Within RPBE, the Ir vacancy on fcc Ir(110) (ideal cut) (remark: the same calculation in r2SCAN missed its lab check on pure metals' adatoms) is found to have a migration barrier (along [-110]) of 1.46 eV, an activation energy of diffusion, formation plus migration (along [-110]) of 1.90 eV, a migration barrier (across [-110]) of 1.46 eV and an activation energy of diffusion, formation plus migration (across [-110]) of 1.90 eV.

Within ωB97M-V/SMD//B3LYP-D4 with no outer waters, the reaction [AgCl(H₂O)₂] + Cl⁻ ⇌ [AgCl₂]⁻ + 2 H₂O in aqueous solution (remark: this method missed its lab check; the method's mean absolute error on like measurements is 8.1 log units) is found to have a log10 of the binding constant at 25 °C of 10.8 and a standard Gibbs energy of reaction at 25 °C of -61.7 kJ/mol.

The reaction F* + H* → HF (ligand's removal by adsorbed hydrogen; following HF → F* + H*) on Ru(0001) clean surface (1.01 nm² cell) was studied in r2SCAN+rVV10 (remark: not checked against measurements), where its reaction energy (to the separated products) equals 1.25 eV, its reaction energy (to the adsorbed products, before desorption) equals 0.93 eV and its desorption energy of the gaseous product equals 0.33 eV.

Within HSE06-D3(BJ)//r2SCAN+rVV10, the reaction Cl* + H* → HCl(g) (recombinative desorption) at neighbouring atoms of two dimers in one row (Si-Cl and Si-H) on otherwise clean Si(001)-2×1 in which one As atom sits in the nearest like top site that has no bond to the site (2.36 nm² cell) (remark: r2SCAN+rVV10 missed its lab check on barriers; a lower path may exist; no saddle was found) is found to have an activation barrier of 2.75 eV.

Ruddlesden-Popper Sr2TiO4 with 2 Hf for Ti in 4 formula units (lowest arrangement found, stress-free, space group P21/c) was studied in r2SCAN+rVV10 (remark: not checked against measurements), where its share of O in the valence band edge equals 0.97, its share of Ti in the conduction band edge equals 0.74, its share of Hf in the conduction band edge equals 0.18 and its share of Sr in the conduction band edge equals 0.05.

Within rev-vdW-DF2//r2SCAN+rVV10, the reaction O-H* + (O)2AlEt* → (O)3Al* + C2H6 (later ligand exchange; following O-H* + AlEt3 → O-AlEt2* + C2H6 and then O-H* + O-AlEt2* → (O)2AlEt* + C2H6; the grafted Al is bonded to one Al, two O and one OH of the surface) on hydroxylated α-Al2O3(0001), with 15.3 bridging OH per nm² (1.37 nm² cell) (remark: r2SCAN+rVV10 missed its lab check on barriers) is found to have an activation barrier of 1.91 eV.

Within HSE06, self-trapped holes (a peroxide at charge +2) in amorphous In-Ga-Zn oxide (In:Ga:Zn = 2:1:1) (mean over sites at the top of the valence band) (remark: a learned potential made the glass; not checked against measurements, and a related check on crystals missed) is found to have a transition level below conduction band (+2/0) of 1.38 eV and a transition level above valence band (+2/0) of 0.93 eV.

Within optB88-vdW on rev-vdW-DF2 geometries, an ordered monolayer of the sulfonic acid C4H10O3S (R-SO3H → RSO3* + H*, R = butyl, H* on a surface anion) on bare anatase TiO2(101) (2.58 molecules per nm², 1 per cell) (remark: this kind of calculation missed its lab check; such changes were mostly too negative) is found to have a change in work function on coating (the step in the vacuum level, with no band bending) of -0.18 eV.

dissociation of adsorbed SiH₃OC(CH₃)(CHC(CH₃)(O)) into adsorbed SiH₂OC(CH₃)(CHC(CH₃)(O)) and an adsorbed H atom on the (0001) surface of Co was studied in rev-vdW-DF2 (remark: not checked against measurements; a lower, chelated state may have been missed), where its reaction energy (each species adsorbed separately) equals -2.36 eV.

The complex formed by Cl substituting for F and the F vacancy (ClF–VF) in cubic CaF₂ in Fm3̄m, cubic (in the lowest form on its migration path) was studied in HSE06 (remark: not checked against measurements), where its relaxation volume (charge +1, Fermi level at the valence band top) equals 16.3 Å³ and its relaxation volume (charge +1, Fermi level at the conduction band bottom) equals 28.5 Å³.

Within r2SCAN, cubic Al in Fm3̄m, cubic (under a constant hydrostatic pressure of 4 GPa, in tension along [100], other stresses relaxed, stress and strain counted from the hydrostatic state) is found to have a true tensile stress (at 1% tensile strain) of 1.18 GPa, a true tensile stress (at 2.5% tensile strain) of 2.89 GPa, a true tensile stress (at 5% tensile strain) of 5.53 GPa, a true tensile stress (at 7.5% tensile strain) of 7.96 GPa, a true tensile stress (at 10% tensile strain) of 10.2 GPa and a true tensile stress (at 12.5% tensile strain) of 12.1 GPa.

a shorted PbTiO₃-based FeCAP (P4mm phase, (001) orientation) with Al(001) electrodes (17 cation planes thick, ending in PbO, fcc Al strained to fit the film, abrupt single-domain model, at the interface that the polarization points away from) was studied in r2SCAN+rVV10 (remark: not checked against measurements), where its distance from the film's outermost cations to the electrode's first plane equals 2.73 Å, its buckling of the electrode's first plane equals 0.74 Å, its Bader charge of the nearer half of the electrode equals 4.95 e/nm², its mean Bader charge of the film's outermost O equals -1.49 e and its greatest height of the film's O beyond its outermost cations equals 0.62 Å.

C6H6 adsorbed on clean Mo(110) surface (1.12 nm² cell) was studied in transition-state theory on rev-vdW-DF2//r2SCAN+rVV10 (remark: this method missed its lab check on desorption), where its Arrhenius activation energy of molecular desorption (250 °C) equals 2.54 eV, its log10 of the rate constant of molecular desorption in s⁻¹ (150 °C) equals -13.1, its log10 of the rate constant of molecular desorption in s⁻¹ (250 °C) equals -7.3, its log10 of the rate constant of molecular desorption in s⁻¹ (350 °C) equals -3.4 and its log10 of the rate constant of molecular desorption in s⁻¹ (450 °C) equals -0.6.

Within HSE06, missing oxygen atom in amorphous In-Zn oxide with an In-to-Zn atomic ratio of 1:1 (162-atom sample no. 4) (remark: a learned potential made the glass; not checked against measurements; the highest saddle's energy is only estimated) is found to have a long-range migration barrier from the deepest site (charge +2) of 1.46 eV.

An O atom (bonded to 1 In, 1 Ga and 1 Zn at 1.84 to 2.12 Å) in low-density a-InGaZnO₄ model with ρ = 4.75 g·cm⁻³ (defect-free, quenched sample 4) was studied in r2SCAN (remark: such values missed their lab check; a learned potential made the glass), where its quadrupole coupling C_Q of ¹⁷O equals 4.38 MHz and its field-gradient asymmetry η equals 0.64.

Within r2SCAN+rVV10, one H2O molecule in glassy Si₂N₂O (at one cell's bottleneck, in a ring of 7 Si, 5 N and 2 O atoms, centred 1.79 Å from the nearest atom of the undisturbed glass, closest contact H to O 1.42 Å, at the transition state) (remark: a learned potential made the glass; for the intact gas, which may also react with the glass) is found to have a Bader charge of the molecule of -0.07 e, a longest bond length in the molecule of 1.026 Å, a largest displacement of an atom of the glass of 0.55 Å and a strain energy of the glass of 2.13 eV.

When PtSi (Pnma) is measured, the work function is 5.4 eV (300 K). Within r2SCAN+rVV10//rev-vdW-DF2, orthorhombic PtSi (1 1 1) in Pnma, orthorhombic (outer planes as cut: Pt/Pt/Si/Pt at depths of 0.0/0.3/1.1/1.4 Å, axes: 5.7 × 3.6 × 6.0 Å) (remark: not checked against measurements) is found to have a work function of 4.99 eV.

Within r2SCAN ΔSCF on r2SCAN+rVV10 geometries, a surface Ti atom (bonded to H and 5 N; 0.1 Å below the adsorbate-free surface's top heavy atom; one of 2 alike) beside intact adsorbed SiH4 on bare TiN(100) surface (coverage 0.86 per nm²) (remark: its lab check passed, but had no case like this; its calibration, in a metal, may not carry over) is found to have a core-level Ti 2p3/2 binding energy (from the Fermi level, calibrated to one measured line) of 454.83 eV.

Within ωB97M-V//r2SCAN+rVV10 with a CCSD(T) cluster correction, the etch step (*Si)2(*SiH)SiH + H2O(g) → (*Si)2(*SiH)Si(OH) + H2(g) (H2O replacing H) on Si(100)-(2×1) passivated with one H per dimer atom (two per dimer) (1.18 nm² cell) (remark: not checked against measurements) is found to have an adsorption energy before reaction (negative if bound) of -0.25 eV, a reaction energy (from the separated reactants to the separated products) of -0.52 eV, a reaction energy (from the separated reactants to the adsorbed products, before desorption) of -0.61 eV and a desorption energy of the gaseous product of 0.09 eV.

An O atom (bonded to 4 Zn; 3.90 Å from the defect) at interstitial H (charge +1; as a hydroxyl; nearest metals Zn at 2.3 Å, Zn at 2.4 Å, Zn at 2.5 Å, Zn at 2.6 Å and In at 2.7 Å) in non-crystalline In–Ga–Zn oxide with [In]:[Ga]:[Zn] = 1:1:4 was studied in r2SCAN (remark: not checked against measurements; a learned potential made the glass; without the cell's charged background, about 0.2 eV higher per unit of positive charge; with the core hole its sign may differ), where its initial-state O 1s binding-energy shift (relative to its element's mean in the defect-free film) equals 0.13 eV and its initial-state O 1s binding-energy shift (relative to the same atom without the defect) equals 0.15 eV.

Within HSE06 + Boltzmann transport with a constant mean free path, D024 Pt₃Hf (r2SCAN structure) (remark: the same calculation in r2SCAN missed its lab check; a component's sign depends on the scattering that is assumed) is found to have an ordinary weak-field Hall coefficient at 295 K (negative if electron-like) (field along a) of -15.1 ×10⁻¹⁰ m³/C, an ordinary weak-field Hall coefficient at 295 K (negative if electron-like) (field along c) of 53.2 ×10⁻¹⁰ m³/C and an ordinary weak-field Hall coefficient at 295 K (negative if electron-like) (averaged over directions) of 7.67 ×10⁻¹⁰ m³/C.

beta-Ga₂O₃ (C2/m) containing 1.6×10²¹ lanthanum atoms per cubic centimeter in place of 4.17% of its gallium atoms (periodic array of neutral dopants, site beside 6 O, at the undoped r2SCAN lattice, site symmetry m, no spin-orbit coupling) was studied in HSE06 on r2SCAN geometries (remark: not checked against measurements), where its shift of the valence band edge on doping (aligned at the host's cores) equals -0.004 eV, its spectral weight kept by the valence band edge equals 80 %, its share of the valence band edge on La equals 0.7 %, its shift of the conduction band edge on doping (aligned at the host's cores) equals 0.165 eV, its spectral weight kept by the conduction band edge equals 91 % and its share of the conduction band edge on La equals 0.4 %.

the gas-phase reaction GaH3(SMe2) → GaH3 + Me2S was studied in r2SCAN-D4//PBE0-D3(BJ) (remark: this method missed its lab check), where its bond dissociation enthalpy at 298 K equals 82.6 kJ/mol.

tetragonal (P42/nmc) Hf0.5Zr0.5O2 with Ge on 9.38% of the cation sites (stress-free, one quasi-random Zr15Hf14Ge3O64 cell) was studied in r2SCAN (remark: the same calculation in r2SCAN+rVV10 missed its lab check; the tetragonal cell is distorted, and is tetragonal only on average; functionals disagree widely), where its mean static permittivity (at fixed strain) equals 38.0, its lowest principal static permittivity (at fixed strain) equals 18.0, its middle principal static permittivity (at fixed strain) equals 44.9 and its highest principal static permittivity (at fixed strain) equals 51.1.